{"formula": "α-cristobalite SiO2(101) surface with 4.9 single silanol groups per nm²", "case": "C atom (in C6H20GeHfN3O3; bonded to 3 H and N; one of 6 alike) of the adsorbed product of the step Ge-O-H* + Hf(NMe2)4 → Ge-O-Hf(NMe2)3* + HNMe2 (earlier: GeCl4 binds at O-H and loses Cl as HCl, then H2O replaces the grafted group's Cl with OH, releasing HCl (three times)), adsorbed at an areal density of 0.61/nm²", "xc": "PBEsol ΔSCF on r2SCAN+rVV10 geometries", "remark": "not checked against measurements; the product may have lower forms", "C 1s BE shift from C attached to 3 H and one N in TDMAHf vapor [eV]": -0.39}